{"compound": "LaHfRh2", "space_group": "No. 123", "method": "DFT-r2SCAN", "reflectance (450 nm) [%]": 43, "reflectance (550 nm) [%]": 53, "reflectance (633 nm) [%]": 56, "reflectance (650 nm) [%]": 57}